Simulation summary

crystal; system; theory; remark; result
Ga at the Σ5 (210)[001] symmetric tilt grain boundary in bcc Mo; substituting for Mo 2.4 Å from the boundary plane, one solute atom per 0.89 nm²; r²SCAN; this method missed its lab check; solute segregation energy, referenced to a substitutional site in bulk Mo (negative values favour segregation) -0.34 eV
Ag at the coincidence-site interface formed by joining Mo(110) to Ru(0001); in place of molybdenum at 1.2 Å from the interface, solute coverage of one atom per 1.05 nm², 15 surface cells matched to 16, twisted by 24.7°, ruthenium under 3% and 0.9% strain; r²SCAN; "not checked against measurements; an idealized interface, with no sites tried inside the Ru"; solute segregation energy, referenced to a substitutional site in bulk Mo (negative values favour segregation) -0.48 eV
Mg at the Mo(110)/N-terminated wurtzite AlN(000-1) coincidence interface; one solute atom per 0.84 nm², with AlN strained 1.4% and -0.6% to fit a 6:5 surface-cell match at 19.5° rotation; RPBE; "not checked against measurements; an idealized interface, with no sites tried inside the AlN"; segregation energy at the most stable site, relative to a substitutional site in bulk Mo (negative = favorable segregation) -1.07 eV
Bi at the Mo(110)/α-quartz SiO2(0001) coincidence interface with O-terminated SiO2; one solute atom per 1.19 nm², with SiO2 strained -0.9% and -4.3% to fit a 17:6 surface-cell match at 4.7° rotation; GGA-PBEsol; "not checked against measurements; an idealized interface, with no sites tried inside the SiO2; the partner has distorted"; segregation energy at the most stable site, relative to a substitutional site in bulk Mo (negative = favorable segregation) -1.97 eV
Mn at the Mo(110)/TiN(001) coincidence interface; substituting on the most open Mo site, one solute atom per 0.84 nm², matched at 12:10 surface cells, rotated by 26.2°, TiN strained by -1.9% and -4.1%; r²SCAN; "not checked against measurements; an idealized interface, with no sites tried inside the TiN"; solute segregation energy, referenced to a substitutional site in bulk Mo (negative values favour segregation) -0.28 eV